Simulation summary

initial intermediate of water attack, assisted by NH3, on the Si-O bond in Si(OSiH3)3-OH, a cluster model for SiO2, in aqueous solution, 3 further explicit waters, etchant at 1 mol/L, associative path; at this point: adduct by B3LYP-D4/C-PCM -> Si–O distance to the leaving group 1.682 Å
first intermediate in the aqueous cleavage of the Si-O bond of SiF3-OSn(OH)3 (a cluster model of a silicate of Sn) by H3PO4, 3 further explicit waters, etchant at 1 mol/L, associative path; at this point: adduct by B3LYP-D4/C-PCM -> Si–O distance to the leaving group 1.612 Å
second transition state in the aqueous cleavage of the Si-O bond of Si(OH)3-OB(OH)3⁻ (a cluster model of borosilicate glass) by H3PO4 with H3O⁺, 3 further explicit waters, etchant at 1 mol/L, its parts already together, associative path; at this point: H transfer by B3LYP-D4/C-PCM -> Si–O distance to the leaving group 1.715 Å, imaginary frequency magnitude 776 cm^-1
first intermediate in the aqueous cleavage of the Si-O bond of Si(OH)2-O in the ring Si(OH)2O(SiH2O)4 (a cluster model of SiO2) by HF2⁻ with NH4⁺, 3 further explicit waters, etchant at 1 mol/L, its parts already together, associative path; at this point: adduct by B3LYP-D4/C-PCM -> Si–O distance to the leaving group 1.789 Å, d(Si–F) of the new bond 1.709 Å, ∠(new ligand–central atom–leaving group) 177 °
first intermediate in the aqueous cleavage of the Si-O bond of Si(OH)F2-OH by water (helped by H3PO4), 3 further explicit waters, etchant at 1 mol/L, associative path; at this point: adduct by B3LYP-D4/C-PCM -> Si–O distance to the leaving group 1.658 Å
the fourth intermediate in the aqueous cleavage of the Si-O bond of SiF3-OSi(NH2)3 (a cluster model of silicon oxynitride) by H3PO4, 3 further explicit waters, etchant at 1 mol/L, associative path; at this point: adduct by B3LYP-D4/C-PCM -> Si–O distance to the leaving group 1.968 Å
second transition state in the aqueous cleavage of the Si-O bond of Si(OH)3-OPO(OH)2 (a cluster model of phosphosilicate glass) by HO2⁻ (keeping its O-O bond), 3 further explicit waters, etchant at 1 mol/L, associative path; at this point: Si-O breaks by B3LYP-D4/C-PCM -> Si–O distance to the leaving group 2.229 Å, imaginary frequency magnitude 133 cm^-1
the third transition state in the aqueous cleavage of the Si-O bond of Si(CH3)(OH)2-OSi(OH)3 (a cluster model of a low-k organosilicate) by H3PO4 with H3O⁺, 3 further explicit waters, etchant at 1 mol/L, its parts already together, associative path; at this point: Si-O breaks by B3LYP-D4/C-PCM -> Si–O distance to the leaving group 2.308 Å, imaginary frequency magnitude 92 cm^-1
first intermediate of Si–O bond scission in SiF3-OSi(OH)3 (SiO2 cluster model) by aqueous OH⁻, 1 further explicit water, etchant at 1 mol/L, associative path; at this point: adduct by B3LYP-D4/C-PCM -> Si–O distance to the leaving group 1.662 Å
product complex (PC) for the silylation Ta(CH3O)5(g) + Si2H6(g) → Ta(CH3O)4(SiH3)(g) + SiH3OCH3(g), singlet spin state by ωB97X-D3(BJ) -> Si–O distance (bond formed in the reaction) 1.75 Å, bond order (Mayer) of the Si–O bond formed on going from reactants to products 0.75
first transition state in the aqueous cleavage of the Si-O bond of Si(OH)2-O in the ring Si(OH)2O(SiH2O)4 (a cluster model of SiO2) by H2PO4⁻, 3 further explicit waters, etchant at 1 mol/L, associative path; at this point: Si-O forms by B3LYP-D4/C-PCM -> Si–O distance to the leaving group 1.647 Å, imaginary frequency magnitude 114 cm^-1, incipient Si–O bond length 2.295 Å, bond angle between the attacking and departing groups 81 °
second transition state in the aqueous cleavage of the Si-O bond of Si(OH)3-OGe(OH)3 (a cluster model of SiGe's oxide) by H3PO4 with H3O⁺, 3 further explicit waters, etchant at 1 mol/L, its parts already together, associative path; at this point: H transfer by B3LYP-D4/C-PCM -> Si–O distance to the leaving group 1.862 Å, imaginary frequency magnitude 486 cm^-1
first intermediate in the wet HF/H3O⁺ etch of SiO2, cleaving the Si-O bond of the cluster model Si(OH)3-OSi(OSiH3)3 in aqueous solution, 3 further explicit waters, etchant at 1 mol/L, its parts already together, associative path; at this point: adduct by B3LYP-D4/C-PCM -> Si–O distance to the leaving group 1.720 Å, d(Si–F) of the new bond 1.726 Å, ∠(new ligand–central atom–leaving group) 177 °
the second transition state in the aqueous cleavage of the Si-O bond of SiF3-OSiH3 (a cluster model of SiO2) by acid hydrolysis with H3O⁺, 2 further explicit waters, etchant at 1 mol/L, associative path; at this point: 2 H transfers by B3LYP-D4/C-PCM -> Si–O distance to the leaving group 1.768 Å, imaginary frequency magnitude 148 cm^-1
first intermediate in the aqueous cleavage of the Si-O bond of Si(OSiH3)(OH)F-OSiH3 (a cluster model of SiO2) by HF with HCl, 3 further explicit waters, etchant at 1 mol/L, its parts already together, associative path; at this point: adduct by B3LYP-D4/C-PCM -> Si–O distance to the leaving group 1.654 Å
fifth transition state in the aqueous cleavage of the Si-O bond of SiF3-OGa(OH)2(H2O) (a cluster model of a silicate of Ga) by HF2⁻, 3 further explicit waters, etchant at 1 mol/L, associative path; at this point: Si-O breaks by B3LYP-D4/C-PCM -> Si–O distance to the leaving group 2.999 Å, imaginary frequency magnitude 32 cm^-1